## reaction Ni(CH2CHCH2)(Cp)* + H* → Ni(Cp)* + CH3CHCH2* on Ni/Si-terminated NiSi(010) (axes b < a < c)
r2SCAN+rVV10//rev-vdW-DF2 results
remark: the same calculation in rev-vdW-DF2 missed its lab check; a lower path, on which other bonds change too, may exist; the barrier may be far too high, as the path may not begin at the reactant's lowest pose; only an estimate, as no saddle converged
E_a relative to separately adsorbed reactants: 1.26 eV